Simulation summary

bare W(110), reaction SiH(NMe2)3 → Si(NMe2)3* + H* (SiH(NMe2)3 = tris(dimethylamino)silane) at a full inhibitor layer of (dimethylamino)trimethylsilane (bound by SiMe3(NMe2) → SiC5H14N* + ½ H2; 2.0 per nm²), less one molecule per cell,, 1.48 nm² cell, gas at 10 Pa by transition-state theory on r2SCAN+rVV10 (remark: not checked against measurements; from a constrained structure, not a true saddle; with estimated vibrations) → log10(k_rev/s⁻¹) at 250 °C 8.5, log10 of the reactive uptake coefficient at 250 °C 0.0